First-principles data

Compound & Symmetry & System & Theory & Remark & Result \\
\hline
CdBr2 (cadmium bromide) & - & substitutional In on the Cd site in a sheet, site fraction 1/12 & DFT-HSE06 & - & computed largest energy gap near the Fermi level 2.414 eV; computed HOMO-LUMO gap 1.000 eV; total magnetic moment per cell 1 μ_B; max. atomic spin moment m_s 0.414 μ_B \\
WTe2 (tungsten ditelluride) & R3m & sheet, number of layers: 2 & PBE0@PBE & doubtful & IP 5.22 eV \\
MoSTe & P-3m1 & - & LAK & - & computed band gap E_g 0.20 eV \\
ZnSn3O4 & Pmm2 & sheet, 1 monolayer & r²SCAN+D3(BJ) & - & computed band gap E_g 2.89 eV \\
ordered Hf0.25Zr0.75Se1.75S0.25 & C2 & - & DFT-r2SCAN & - & average volume per atom 26.4 Å3/atom \\
Y2ScInN4 & R-3m & (11-20) surface, 8.3 Å film & HSEsol & - & computed band gap E_g 1.43 eV \\
(100)-oriented GaIn2NAs2 surface & Imm2 & 3.9 Å thick layer & DFT-r2SCAN & - & IP 5.54 eV \\
ordered Sn0.25Ge0.5Si0.25O2 & C2 & - & LAK & doubtful: it includes the strain energy of another functional's geometry & E_f -2.07 eV atom⁻¹ \\